DFT results

Crystal & Symmetry & System & Theory & Remark & Result \\
\hline
cadmium(II) telluride (CdTe) & - & (110) face, slab thickness = 7.0 Å & DFT-PBE & - & mean nearest-neighbour distance 2.819 angstrom; slab thickness between the outermost nuclei 5.051 angstrom; min. internuclear distance 2.805 angstrom \\
layered perovskite KLaTiO4 & - & (100) face, slab thickness = 5.7 Å & DFT-PBEsol & - & mean nearest-neighbour distance 2.085 angstrom; slab thickness between the outermost nuclei 4.138 angstrom; min. internuclear distance 1.711 angstrom \\
InGaAlP3 & Cm & (010) face, slab thickness = 3.9 Å & DFT-r2SCAN & - & mean nearest-neighbour distance 2.321 angstrom; slab thickness between the outermost nuclei 2.392 angstrom; min. internuclear distance 2.278 angstrom \\
KSbO3 & R-3 & (11-20) surface, 5.5 Å film & DFT-PBE & - & mean nearest-neighbour distance 2.075 angstrom; slab thickness between the outermost nuclei 5.352 angstrom; min. internuclear distance 1.863 angstrom \\
full-Heusler VMn2Al & - & (110) face, slab thickness = 6.1 Å & DFT-PBEsol & doubtful & mean nearest-neighbour distance 2.463 angstrom; slab thickness between the outermost nuclei 4.455 angstrom; min. internuclear distance 2.436 angstrom \\
Sn3S2Se4 & R3 & ultrathin sheet, number of layers: 2 & r²SCAN+D3(BJ) & - & mean nearest-neighbour distance 2.638 angstrom; thickness between the outermost atoms 9.351 angstrom; average spacing between adjacent layers 6.166 angstrom \\
NaCu4Sb2 & R-3m & (11-20) face, slab thickness = 6.4 Å & DFT-PBE & - & mean nearest-neighbour distance 2.587 angstrom; slab thickness between the outermost nuclei 5.128 angstrom; min. internuclear distance 2.423 angstrom \\
alpha-CsCl & Pm-3m & (110) surface, 17.3 Å film & DFT-PBEsol & - & mean nearest-neighbour distance 3.493 angstrom; slab thickness between the outermost nuclei 14.32 angstrom; min. internuclear distance 3.474 angstrom \\
cadmium tin diarsenide (CdSnAs2) & R-3m & (11-20) face, slab thickness = 6.0 Å & DFT-PBEsol & - & mean nearest-neighbour distance 2.684 angstrom; slab thickness between the outermost nuclei 4.101 angstrom; min. internuclear distance 2.646 angstrom \\
As4P3I3 & Cm & sheet, 2 layers & PBE+D3(BJ) & - & mean nearest-neighbour distance 2.461 angstrom; thickness between the outermost atoms 13.00 angstrom; average spacing between adjacent layers 7.241 angstrom \\
Ge5SiP6 & Cm & ultrathin sheet, 1L & PBE+D3(BJ) & - & mean nearest-neighbour distance 2.334 angstrom; thickness between the outermost atoms 4.888 angstrom; unit-cell edge length a 3.608 angstrom; b-axis length 21.10 angstrom \\
WMoN2 & Imm2 & (100) surface, 5.7 Å film & DFT-PBE & - & mean nearest-neighbour distance 2.090 angstrom; slab thickness between the outermost nuclei 4.144 angstrom; min. internuclear distance 2.053 angstrom \\
MoPBr & P63mc & ultrathin sheet, number of layers: 3 & PBE+D3(BJ) & - & mean nearest-neighbour distance 2.492 angstrom; thickness between the outermost atoms 15.73 angstrom; average spacing between adjacent layers 6.157 angstrom \\
GaAlAsSb & R3m & (11-20) surface, 10.5 Å film & DFT-PBEsol & - & mean nearest-neighbour distance 2.503 angstrom; slab thickness between the outermost nuclei 9.246 angstrom; min. internuclear distance 2.432 angstrom \\
CdZnSe2 & P3m1 & (11-20) face, slab thickness = 8.3 Å & DFT-PBEsol & - & mean nearest-neighbour distance 2.451 angstrom; slab thickness between the outermost nuclei 6.897 angstrom; min. internuclear distance 2.372 angstrom \\
Pt2NiCd & C2/m & (010) surface, 6.9 Å film & DFT (LDA) & - & mean nearest-neighbour distance 2.551 angstrom; slab thickness between the outermost nuclei 5.961 angstrom; min. internuclear distance 2.433 angstrom \\